Calculated properties

- As3In5S3 (space group Cm): r2SCAN+rVV10 formation energy from the elements -0.51 eV atom⁻¹
- calcite-type BO3Sc: DFT-r2SCAN formation energy from the elements -3.27 eV atom⁻¹
- Ag-Au-Sn compound Ag3Au2Sn (space group R32): DFT-r2SCAN formation energy from the elements -0.03 eV atom⁻¹
- Dy-Cu-Ga compound DyCu5Ga7 (space group Imm2): DFT-r2SCAN formation energy from the elements -0.27 eV atom⁻¹
- La-Al compound LaAl11 (space group I4_1/amd): DFT-r2SCAN formation energy from the elements -0.12 eV atom⁻¹
- FeSi-type SbZr: DFT-r2SCAN formation energy from the elements -0.80 eV atom⁻¹
- As2SSe6 (space group C2/m): r2SCAN+D4 formation energy from the elements 0.13 eV atom⁻¹
- Sr-Pt-In compound SrPtIn6 (space group P-6m2): r2SCAN+rVV10 formation energy from the elements -0.28 eV atom⁻¹